Task: estimate the HSE06 result for C8H10BaN2O7(1 1 0) surface [No. 15] (H termination above BaHO, from the bulk band edges).
Answer: electron affinity 0.9 eV

Task: estimate the r²SCAN+rVV10 result for In2Sr5P6(1 1 0) surface [No. 55] (half a layer of Sr termination above In, from the bulk band edges).
Answer: electron affinity 2.5 eV

Q: What does r²SCAN give for Ruddlesden–Popper Ti3La2Li2O10(1 0 3) surface (half a layer of TiO termination above O, from the bulk band edges)?
A: The electron affinity is 3.5 eV.

Task: estimate the HSE06 result for Na2CaP2S6·8H2O(1 0 -1) surface [No. 15] (4 H termination above S, from the bulk band edges).
Answer: electron affinity 1.7 eV

Task: estimate the r²SCAN result for Nb6SrK2Cl18(10-11) surface [No. 148] (Cl termination above 2 Cl, from the bulk band edges).
Answer: electron affinity 4.0 eV

Task: estimate the r²SCAN+rVV10 result for Se2S(1 0 0) surface [No. 5] (Se termination above S, from the bulk band edges).
Answer: electron affinity 3.9 eV

Q: What does r²SCAN give for Ag5PO4Te(1 0 0) surface [No. 129] (2 Ag termination above O, from the bulk band edges)?
A: The electron affinity is 4.2 eV.

Q: What does r²SCAN give for the (11-1) surface of LuYO3 [C2] (ending in Lu2YO3 over LuO3, from the bulk band edges)?
A: The electron affinity is 0.7 eV.

Task: estimate the HSE06 result for the (110) surface of tetragonal SrZrO3 [I4/mcm] (ending in O over Zr2O2, from the bulk band edges).
Answer: electron affinity 1.3 eV

Q: What does r²SCAN give for Zn4P6N12Te(2 1 1) surface [No. 217] (half a layer of N termination above N, from the bulk band edges)?
A: The electron affinity is 1.9 eV.

Task: estimate the r²SCAN result for YbBa2SbO6(1 1 0) surface [No. 225] (2 O termination above Ba2YbSbO2, from the bulk band edges).
Answer: electron affinity 4.9 eV

Task: estimate the r²SCAN+U result for the (100) surface of CrGeSbO6 [P42nm] (ending in 3 O over CrGeSb, from the bulk band edges).
Answer: electron affinity 5.5 eV